orthorhombic Ti$_2$VMoN$_2$ (titanium vanadium molybdenum nitride) [Imm2], -1% uniaxial strain parallel to [001] by DFT (PBEsol) (remark: without LO-TO splitting) -> highest zone-center phonon frequency 674 cm-1
orthorhombic Cu$_4$Zr$_2$SiGe$_3$ [Amm2] by r2SCAN meta-GGA -> mean distance from Ge to its 5 nearest neighbours 2.394 Å
Fe3SnAl2 [P4/mmm], on the lattice of Fe3GaAl2 by PBEsol+DMFT -> largest lasting moment of a d shell in the paramagnet 0.498 μB, largest instantaneous moment of a d shell 1.664 μB, mass enhancement of the quasiparticles 1.554
monoclinic ordered SrAl$_{0.5}$In$_{1.5}$ [Cm] by DFT (PBEsol) -> longitudinal speed of sound in a polycrystal 3.751 km/s, transverse speed of sound in a polycrystal 2.183 km/s, elastic Debye temperature 238.4 K